compound; symmetry; system; method; remark; result; observed
cubic HfLaNaO6Ti; F-43m; -; LAK; doubtful; reciprocal of the direction-averaged inverse hole effective mass 1.431 m0; -
cubic Co3CrGa2W2; Pn-3m; -; PBE; -; ΔHf -0.02 eV atom⁻¹; -
trigonal cobalt aluminide; P3m1; -; WC; -; magnetization M 0.56 μB per atom; -
trigonal MgO2Zn; P3m1; -; MACE-MPA-0 (machine-learned potential); -; E − E(P4/mmm) -29.46 meV atom⁻¹; -
cubic AgAlCl6K2; Fm-3m; (001) biaxial strain, ε = +1.6%; PBE; -; "crystal density 2.661 g cm⁻³; average nearest-neighbor distance 2.633 Å; distance from silver to the closest atom in its first coordination shell 2.644 Å; largest Ag–ligand distance in the first coordination shell 2.798 Å; εzz (z normal to the (001) plane) -1.482 %"; -
Pb4FeTaO8; Cmmm; -; PBEsol; doubtful; maximum site-projected spin moment 1.704 μ_B; -
rhombohedral CoLuMnO4; R3m; -; PET-OMat-S (machine-learned potential); -; elastic stiffness c44 63.37 GPa; -
cubic Co4NbTa; F-43m; ferromagnetic order; SCAN; doubtful: it includes the strain energy of another functional's geometry; ΔHf -0.10 eV atom⁻¹; -
half-Heusler HfNiSi; -; uniaxially strained by +2.25% along [001]; PBEsol; -; "strain energy 5.510 meV atom⁻¹; applied uniaxial stress (σ > 0 for tension) 5.004 GPa"; -
trigonal Pt2S6Sn; P-3m1; (0001) biaxial strain, ε = +1%; PBE+D3(BJ); -; V/N 19.2 Å^3/atom; -
beta-Si3N4; P63/m; +4.5% shear strain between [11-20] and [1-100]; GFN1-xTB (tight binding); -; "reciprocal of the direction-averaged inverse hole effective mass 1.706 m0; strain energy 5.804 meV atom⁻¹; shear stress τ 3.662 GPa"; -
tetragonal BaBiCdF; P4/nmm; uniaxially strained by +2% along [001]; PBE; without LO-TO splitting; maximum zone-center phonon frequency (no LO-TO splitting) 196 cm⁻¹; -
scheelite-type INaO4; I4_1/a; (001) biaxial strain, ε = -3%; GLLB-SC; -; calculated bandgap energy 4.51 eV; -
monoclinic Pb3Se3SnTe; Cm; -; PBE; -; V/N 31.5 Å^3/atom; -
orthorhombic MgSe6Zn5; Pmm2; -; HSE06@PBE; -; calculated bandgap energy 2.51 eV; -
tetragonal GeHfO8TiZr; I-4; (001) biaxial strain, ε = +0.8%; PET-MAD-S 1.6+D3(BJ) (machine-learned potential); -; V/N 10.6 Å^3/atom; -
copper(I) bromide; -; isolated sheet; PBEsol; -; average in-plane Young's modulus of the sheet 26.46 N/m; -
tetragonal La3N3O4Ti2; I-4m2; at a pressure of 8 GPa; PBE; -; V/N 13.0 Å^3/atom; -
Bi2Te3; R-3m; -; HSE06; -; calculated Eg^dir 0.567 eV; smallest direct gap 0.18 eV
rhombohedral aluminum phosphide; R-3m; -; r2SCAN; -; V/N 15.0 Å^3/atom; -
chalcopyrite magnesium silicon phosphide; I-42d; -; LDA; -; effective mass of electrons 0.35 m0; -
C2CoN2S2; -; isolated sheet; LDA; -; work function Φ 4.60 eV; -
Cu4Mn4PAs3; Amm2; -2% biaxial strain in the (001) plane; PBEsol; not the ground state; V/N 12.7 Å^3/atom; -
monoclinic HfPtS2Se2; Pm; -; PBE+D3(BJ); -; V/N 20.9 Å^3/atom; -